Calculated properties

With PBEsol, we obtain for sphalerite-type Al0.75Sc0.25N with Mg and Si occupying 4.17% and 4.17% of the cation sublattice, respectively (relaxed lattice parameters and positions (zero stress), one Al32Sc12Si2Mg2N48 SQS, no configurational averaging) (remark: not checked against measurements) an energy difference from the wurtzite phase, E − E_wurtzite of 103.4 meV per formula unit.
Calculations on CH2CCHC(CH)O* dissociation into CH2CCHCO* and CH* on the Al/Ru-terminated RuAl(110) surface with harmonic transition-state theory on optB88-vdW//rev-vdW-DF2 (remark: the same calculation in rev-vdW-DF2 missed its lab check on barriers) yield a log10(k_1/s⁻¹), forward step, T = 200 °C of 7.6, a log10(k_1/s⁻¹), forward step, T = 300 °C of 8.6, a log10(k_1/s⁻¹), forward step, T = 400 °C of 9.3 and a lg(k_rev/s⁻¹) at 300 °C, site-normalised, unit coverages of 5.2.
With HSE06, we obtain for the vacancy–Y complex (VO–YZr) in HZO [Pc] (O site, 1 Hf + 2 Zr neighbours at a mean 2.11 Å, net moment 0 μB at charge +1 and 1 μB at charge 0) (remark: from an extrapolated curve; such barriers missed their lab check, and real ones can be far lower) a classical electron capture barrier at charge +1 from the configuration coordinate diagram of 0.07 eV.
With PBEsol, we obtain for the band of the bend of NH bonded to two Si (the highest in wavenumber of 3 such; one mode per cell) at the reacting site after the step N-H* + B2H6 → N-B2H5* + H2 on β-Si3N4(0001) with 6.0 NH2/nm² and 6.0 NH/nm² (simulation cell of 1.5 nm²) (remark: not checked against measurements; the product may have lower forms; rough, from few k-points) a per-cell infrared absorption intensity summed over x and y in the surface plane of 99 km/mol.